Computed values

Crystal; Case; Theory; Remark; Result
aqueous cleavage of the Si-Si bond of Si(NH2)3-SiH3 (a cluster model of silicon-rich nitride) by HF; extra explicit waters: 3, etchant: 1 M, mechanism: associative, path: alternative to the lowest found; DLPNO-CCSD(T)/CBS//B3LYP-D4 plus ωB97M-V/SMD solvation; this method missed its lab check; ΔG‡ at 25 °C (maximum rise in G from the reactants or any prior minimum) 81.3 kJ mol⁻¹
amorphous Si3N4 with 4.3 NH2 and 4.3 NH per nm²; reaction GeH4 → GeH3* + H* (with the H going to the surface's N, opening one of the surface's Si-N bonds), 1.16 nm² cell; ωB97M-V//r2SCAN+rVV10; "r2SCAN+rVV10 missed its lab check on barriers; its edge-sharing tetrahedra may be unusually reactive; one patch of a glass that a learned potential made; the slab has a lower form"; "activation barrier relative to the adsorbed state 1.25 eV; transition-state energy relative to the separated reactants 0.86 eV"
hydroxylated α-quartz SiO2(0001) (9.7 geminal silanols/nm²) after adsorption of 2.8 HCl/nm²; reaction HCl(g) → HCl(surface, split or whole), surface unit cell of 1.44 nm²; (RPA+rSE)@PBEsol//r2SCAN+rVV10; not checked against measurements; mean differential reaction energy over the range from zero to this coverage -0.21 eV
m-Hf0.5Zr0.5O2 (010) slab in vacuum (P21/c, 6 cation layers); alternating Hf and Zr planes, 4 H2O adsorbed per 27 Å² cell on each surface; PBEsol on r2SCAN+rVV10 geometries; "not checked against measurements; some molecules are loosely bound and turn easily; sensitive to the arrangement of H"; magnitude of the vacuum-level offset between the two faces 1.17 eV